First-principles data

Calculations on an In atom (with a share of the trapped electrons; neighbours O at 2.02, 2.03 and 2.12 Å; nearest metal Ga at 2.80 Å; 1.83 Å from the defect) at an O vacancy (charge 0; the missing O was bonded to 2 In and 1 Ga; nearest metals In at 1.7 Å, Ga at 1.7 Å, In at 1.8 Å, Zn at 3.4 Å and In at 3.8 Å) in a-InGaZnO4 at a low density of 4.75 g/cm³ with r2SCAN (remark: not checked against measurements; a learned potential made the glass; with the core hole its sign may differ) yield an initial-state In 1s binding-energy shift (relative to its element's mean in the defect-free film) of 0.39 eV and an initial-state In 1s binding-energy shift (relative to the same atom without the defect) of 0.47 eV.

Calculations on gas-phase fragmentation of the Al(CF3)Cl⁻ anion to Cl⁻ and neutral Al(CF3) with ωB97M-V//ωB97X-D3(BJ) (remark: not checked against measurements) yield a dissociation energy at 0 K of 2.19 eV.

With vdW-DF2, we obtain for tBuSH adsorbed on bare Cu(111) (associative (non-dissociative) adsorption at 1.14 nm⁻²) a shortest bond from adsorbate S to surface Cu of 2.59 Å.

Calculations on the reactant complex of the gas-phase reaction Al(CH3)3 + Si(NH2)(OSiH3)3 → Al(NHSi(OSiH3)3)(CH3)2 + CH4 (singlet; second reactant: a molecular model of an amino group on oxide; surface modeled: silicon oxynitride) with ωB97M-V//ωB97X-D3(BJ) (remark: not checked against measurements) yield an enthalpy at 298 K relative to the separated reactants of -89.3 kJ/mol.

With B2GP-PLYP-D3(BJ)//ωB97X-D3(BJ), we obtain for dissociative electron attachment to gas-phase Hf(GeH3)Cl3 yielding Cl⁻ and Hf(GeH3)Cl2 (remark: not checked against measurements) a thermochemical threshold energy at 0 K of 1.95 eV.

Calculations on the Σ7 (111) twist grain boundary in fcc Ag with LAK + Landauer transport (remark: the same calculation in r2SCAN missed its lab check) yield a specific resistance of 0.0825 fΩ m², a mean electron reflection probability of 6.69 % and a Landauer conductance per area of 0.8100 ×10¹⁵ S/m².

With r2SCAN, we obtain for an O atom (bonded to 1 In and 3 Zn; 3.24 Å from the defect) at an O vacancy (charge 0; the missing O was bonded to 1 In and 3 Zn; nearest metals In at 1.7 Å, Zn at 1.7 Å, Zn at 1.7 Å, Zn at 2.6 Å and Zn at 3.3 Å) in a-In-Zn-O (cation ratio In:Zn = 1:1) (remark: not checked against measurements; a learned potential made the glass; with the core hole its sign may differ) an initial-state O 1s binding-energy shift (relative to its element's mean in the defect-free film) of -0.11 eV and an initial-state O 1s binding-energy shift (relative to the same atom without the defect) of -0.16 eV.

Calculations on the gas-phase reaction Hf(nPr)4 → HfH(nPr)3 + propene with CCSD(T)//PBE0-D3(BJ) (remark: not checked against measurements) yield a reaction enthalpy at 298 K of 117.9 kJ/mol.

Calculations on the reaction HCHO* → HCO* + H* on Ni/Si-terminated NiSi(111) with RPBE//rev-vdW-DF2 (remark: not checked against measurements) yield a reaction energy (each species adsorbed separately) of -0.02 eV.

Calculations on the reaction SiFI2* → SiI2* + F* on Si-terminated TaSi2(10-12) with harmonic transition-state theory on RPBE//rev-vdW-DF2 yield a log10 of the forward rate constant in s⁻¹ (200 °C) of 6.8, a log10 of the forward rate constant in s⁻¹ (300 °C) of 7.8, a log10 of the forward rate constant in s⁻¹ (400 °C) of 8.6 and a log10 of the backward rate constant in s⁻¹ (300 °C, per site at unit coverages) of 9.1.

With r2SCAN, we obtain for N bound to the Ti vacancy in TiSi in Pnma, No. 62 (N adjacent to 2 Si and 3 Ti) a shortest N-Si distance of 1.90 Å, a shortest N-Ti distance of 2.05 Å and a distance of N from the nearest ideal Ti site (a vacated one) of 1.60 Å.

With ωB97X-D3(BJ), we obtain for gaseous WOBr⁺ (triplet, cation of: bromooxotungsten) a zero-point energy of 0.103 eV.

With r²SCAN ΔSCF on r²SCAN+rVV10 geometries, we obtain for a Si atom (in C5H16NSi2; bonded to N and 3 C) of reacted SiMe3(NHSiMe3) (split into C5H16NSi2 (on Ru) and CH3 (on Ru)) on bare RuAl(110) (coverage 1.00 per nm²) (remark: its lab check passed, but had no case like this; other products may be lower) a core-level Si 2p3/2 binding energy (from the Fermi level, calibrated to one measured line) of 100.82 eV.

With r²SCAN+rVV10, we obtain for monolayer MoS2, after replacing 2.9 S per nm² by Cl (1.40 nm² cell) a mean Bader charge before the modification (surface Mo bonded to 1 Cl of the added atoms) of 1.33 e, a mean Bader charge after the modification (surface Mo bonded to 1 Cl of the added atoms) of 1.30 e, a mean length of the intact back bonds to S before the modification (surface Mo bonded to 1 Cl of the added atoms) of 2.403 Å and a mean length of the intact back bonds to S after the modification (surface Mo bonded to 1 Cl of the added atoms) of 2.409 Å.

Calculations on AlN in P63mc, No. 186 (B4 phase, fixed isotropic pressure 8 GPa, tensile axis [0001], all other stresses relaxed, hydrostatic state as the reference for stress and strain) with HSE06 on r²SCAN geometries (remark: on a coarse k-mesh that may miss the band edges) yield a band gap (at r2SCAN's highest stress) of 3.68 eV.

With PBEsol ΔSCF on r²SCAN+rVV10 geometries, we obtain for a surface Ru atom (bonded to 5 O; 1.4 Å below the surface's top heavy atom; one of 6 alike) of clean (110) surface of RuO2 (remark: its calibration, in a metal, may not carry over) a core-level Ru 3d5/2 binding energy (from the Fermi level, calibrated to one measured line) of 280.47 eV.

With transition-state theory on PBEsol with r²SCAN+rVV10's prefactor, we obtain for an isolated Ru adatom on W(110) with 25% Ni in the top layer (remark: not checked against measurements; the added element's arrangement is assumed) a rate per path of hopping in the easiest direction (25 °C) of 0.00019 s⁻¹, a rate per path of hopping in the easiest direction (100 °C) of 0.33 s⁻¹, a rate per path of hopping in the easiest direction (250 °C) of 1600 s⁻¹ and a rate per path of hopping in the easiest direction (400 °C) of 170000 s⁻¹.

With r²SCAN ΔSCF on r²SCAN+rVV10 geometries, we obtain for a C atom (bonded to 3 H and Si; C-Si 1.88 Å; one of 2 alike) of intact adsorbed trimethyl(pyrrolidino)silane on a-Al2O3 with OH coverage of 7.2 nm⁻² (areal coverage of 0.90 per square nanometer) (remark: its lab check passed, but had no case like this; one small patch, and a learned potential made the glass; the surface is metastable, as it has a lower form; a bond of the surface opens) a core-level C 1s binding energy (from the vacuum level of the adsorbate-free surface, calibrated to one measured line) of 290.10 eV.

Calculations on a Sn–vacancy defect pair (Sn_Hf–V_O) in m-HfO2 (3-coordinate O site, mean O–Hf bond length 2.08 Å, spin-only moments 1 μB (charge -1) and 0 μB (charge -2)) with DD-r²SCAN (remark: the host also self-traps holes; such values missed their lab check) yield an emission width at 0 K (hole capture at charge -2) of 0.47 eV.

Calculations on diffusion of interstitial Cu in Ta4N5 in I4/m, No. 87 with r2SCAN (remark: not checked against measurements; a lower path may be missing) yield a migration barrier (along [001]) of 4.18 eV, a upper bound on the migration barrier (in all three dimensions) of 4.78 eV and a solution energy at the highest saddle (against bulk Cu) of 6.70 eV.

Calculations on a full inhibitor layer of (dimethylamino)trimethylsilane (bound by SiMe3(NMe2) + H* → SiC3H9* + C2H7N) on amorphous WO3 with 4.1 OH per nm² (a model of tungsten's native oxide) (1.46 nm² cell, 2.7 molecules per nm²) with r²SCAN+rVV10 (remark: one patch of a glass that a learned potential made; sensitive to the site) yield a mean length of the Si-O bonds to the surface of 1.69 Å, a mean Bader charge of a molecule's largest adsorbed fragment of 0.89 e and a change in the cell's dipole moment from the uninhibited surface (positive if its positive end points outward) of 1.06 e Å.

With r²SCAN ΔSCF, we obtain for a Hf atom (bonded to 6 O at 2.01 to 2.30 Å and 1 N at 2.26 Å; bonded to the added N; 2.7 Å into the monoclinic HfO2(010) from the electrode's outer plane) at interstitial N (1.7 Å into the monoclinic HfO2(010) from the electrode's outer plane) in a stack of m-HfO2(010) between two W(110) contacts (5.6 extra O/nm²) (remark: atoms' shifts narrowly missed their lab check; one small model of the interface; atoms move off their sites; without the defect, a final state screened by an electron from the metal, up to 1 eV under the poorly screened one; a final state screened by an electron from the metal, up to 1 eV under the poorly screened one; the frozen core made Hf's shifts 21% too large in test molecules) a core-level Hf 4f binding-energy shift (relative to the same atom without the defect) of -0.18 eV.

Calculations on the gas-phase electron-impact dissociative ionization Zn(NH2) + e⁻ → Zn⁺ + NH2 + 2e⁻ with B2GP-PLYP-D3(BJ)//ωB97X-D3(BJ) (remark: not checked against measurements) yield a thermochemical threshold energy at 0 K of 10.32 eV.

Calculations on one Kr atom in amorphous hydrogenated silicon carbide (a-SiC:H) containing 42 at.% hydrogen (Si40C44H60 model) (at the migration bottleneck of one glass model, centred 1.42 Å from the nearest atom before gas insertion, tightest contact 2.28 Å from guest Kr to host H) with r²SCAN+rVV10 (remark: the glass is a bond-switching model) yield a length of the hop over the barrier of 4.5 Å, a largest net move of an atom of the glass in the hop over the barrier of 0.6 Å, a barrier of that single hop from its shallower side (at coarser settings) of 1.47 eV and a barrier of that single hop from its deeper side (at coarser settings) of 2.47 eV.